Calculated properties

* a free-standing (-111) film of 6 cation layers cut from monoclinic (P21/c) ZrO2, bare, doped with 1 Al for Zr and 1 F for O per 44 Å² cell, dopants in the second cation layer: PBEsol on r2SCAN+rVV10 geometries (remark: not checked against measurements) energy of solution per Al ion, corundum and HF taken up, monoclinic ZrO<sub>2</sub> and H<sub>2</sub>O given off 0.282 eV per Al, ΔE<sub>vac</sub>(doped) − ΔE<sub>vac</sub>(undoped) with ΔE<sub>vac</sub> taken as dopant-side face minus far face 0.04 eV